According to TASK on r2SCAN geometries, a 3C-SiC crystal (F-43m) with 3.0×10²¹ sulfur atoms per cubic centimeter incorporated on 6.25% of its silicon sites (periodic array of neutral dopants, at the undoped r2SCAN lattice, site symmetry 3m, no spin-orbit coupling) (remark: not checked against measurements; another form is close in energy, and other methods may prefer it; the conduction band edge is ill-defined) has a fourth-lowest split CBM level, shift on doping of 2.192 eV and a spectral weight of the 4th-lowest sublevel of the split conduction band minimum of 9 %.